First-principles data

TiCdN₂ in I4₁/amd, no. 141
functional: r2SCAN meta-GGA
total magnetic moment per atom: 0.00 μB per atom